DFT (r2SCAN) run on substitutionally Mo-doped Zn2SnO4 (P4122) (12.5% of Zn sites, 3.1×10²¹ cm⁻³), neutral dopants periodically arranged on sites with 6-fold oxygen coordination, undoped lattice constants from r2SCAN, SOC omitted (remark: not checked against measurements; the valence band edge is ill-defined) finished: calculated ε̄_d(maj) − EV of the in-gap Mo d level, majority spin = 1.80 eV, calculated Ed,min − EV for the majority-spin Mo d level in the gap = 1.43 eV, calculated top of the majority-spin Mo d level in the gap above the valence band edge = 2.01 eV, occupation of the in-gap Mo d level in the majority-spin channel = 100 %, molybdenum share of the majority-spin Mo d band in the band gap = 78 %